Calculated properties

TASK on r²SCAN geometries run on GaN:Zr (P63mc, [Zr] = 2.7×10²¹ cm⁻³, 6.25% of Ga sites), periodic array of neutral dopants, at the undoped r2SCAN lattice, no spin-orbit coupling (remark: not checked against measurements; dopant states pin the Fermi level, so the carrier count is an estimate) finished: mean energy of the lowest minority-spin Zr d level in the conduction band above the valence band edge = 5.09 eV, lowest minority-spin conduction-band Zr d level, bottom relative to E_VBM = 4.93 eV, lowest minority-spin Zr d CB resonance, upper edge above E_v = 5.15 eV, occupancy of the lowest Zr d level in the conduction band, minority spin = 0.0 %, Zr-projected weight of the lowest spin-minority Zr d state in the conduction band = 66 %